DFT results

compound & space group & system & functional & remark & result \\
\hline
HfSi3O8 & C2/m & - & DFT (PBEsol) & - & distance from oxygen to the closest atom in its first coordination shell 1.761 angstrom; maximum distance from O to its first-shell neighbors 1.897 angstrom \\
ordered Sn₀.₅Si₀.₅O₂ & P2₁ & - & DFT (PBE) & - & distance from oxygen to the closest atom in its first coordination shell 1.631 angstrom; maximum distance from O to its first-shell neighbors 2.002 angstrom \\
H₂CdO₂ & Cm & uniaxial [100] strain of -2% & DFT (PBEsol) & doubtful & distance from oxygen to the closest atom in its first coordination shell 0.987 angstrom \\
BaTiO₂S & Pm & - & DFT (PBE) & - & distance from oxygen to the closest atom in its first coordination shell 1.741 angstrom; maximum distance from O to its first-shell neighbors 1.958 angstrom \\
monoclinic hafnium dioxide & P2₁/c & - & DFT (PBEsol) & - & distance from oxygen to the closest atom in its first coordination shell 2.033 angstrom; maximum distance from O to its first-shell neighbors 2.218 angstrom \\
Li₄RuIrO₆ & C2 & - & DFT (PBE) & - & distance from oxygen to the closest atom in its first coordination shell 2.014 angstrom; maximum distance from O to its first-shell neighbors 2.185 angstrom \\
YLuSi₂O₇ & C2 & - & DFT (PBEsol) & - & distance from oxygen to the closest atom in its first coordination shell 1.633 angstrom; maximum distance from O to its first-shell neighbors 1.642 angstrom \\
Ba₃ZrTi₂O₉ & P4mm & - & r2SCAN meta-GGA & doubtful & distance from oxygen to the closest atom in its first coordination shell 1.888 angstrom; maximum distance from O to its first-shell neighbors 2.089 angstrom \\
ordered ZnZr₀.₅Ti₀.₅O₃ & C2/m & - & DFT (PBE) & - & distance from oxygen to the closest atom in its first coordination shell 1.901 angstrom; maximum distance from O to its first-shell neighbors 2.195 angstrom \\
GdTaO4 & P2/c & - & DFT (PBEsol) & - & distance from oxygen to the closest atom in its first coordination shell 1.877 angstrom; maximum distance from O to its first-shell neighbors 1.988 angstrom \\
BaTi2O5 & C2/m & - & DFT (PBE) & - & distance from oxygen to the closest atom in its first coordination shell 1.736 angstrom; maximum distance from O to its first-shell neighbors 2.203 angstrom \\
KBiZr₂O₆ & C2/m & - & DFT (PBE) & - & distance from oxygen to the closest atom in its first coordination shell 1.904 angstrom; maximum distance from O to its first-shell neighbors 2.109 angstrom \\
TiNb₂TaO₈ & Pm & - & DFT (PBE) & - & distance from oxygen to the closest atom in its first coordination shell 1.938 angstrom; maximum distance from O to its first-shell neighbors 2.152 angstrom \\
VO2(B) & C2/m & - & DFT (PBEsol) & - & distance from oxygen to the closest atom in its first coordination shell 1.703 angstrom; maximum distance from O to its first-shell neighbors 2.230 angstrom \\
Ni₃GeO₄ & Cm & - & rev-vdW-DF2 & - & distance from oxygen to the closest atom in its first coordination shell 1.959 angstrom; maximum distance from O to its first-shell neighbors 2.338 angstrom \\
Ag3Cu5O4 & Cm & - & DFT (PBEsol) & - & distance from oxygen to the closest atom in its first coordination shell 1.801 angstrom; maximum distance from O to its first-shell neighbors 1.840 angstrom \\
ordered Hf₀.₅Ti₀.₅O₂ & Cm & - & DFT (PBE) & - & distance from oxygen to the closest atom in its first coordination shell 1.738 angstrom; maximum distance from O to its first-shell neighbors 2.358 angstrom \\
dilead trioxide & P2₁/c & - & DFT (PBEsol) & - & distance from oxygen to the closest atom in its first coordination shell 2.115 angstrom; maximum distance from O to its first-shell neighbors 2.444 angstrom \\